Simulation summary

gaseous In(allyl)Me2 (name: (allyl)dimethylindium) was studied in PBE0-D3(BJ)//ωB97X-D3(BJ) (remark: not checked against measurements), where its IP_vert equals 7.85 eV, its adiabatic IP equals 6.93 eV, its EA_ad (rearranged anion structure) equals 0.51 eV and its VDE of the anion after isomerisation equals 1.17 eV.

Within r²SCAN+rVV10, an inhibitor layer of chlorotrimethylsilane (bound by SiMe3Cl → SiC3H9* + Cl*) on bare molybdenum(110) (1.54 nm² supercell) (remark: this method missed its lab check on layers' densities and losses; its electronic state is in doubt) is found to have a saturation coverage θ_sat (filled until no sites remain or further molecules gain over 0.7 eV less than the first) of 2.0 molecules per nm².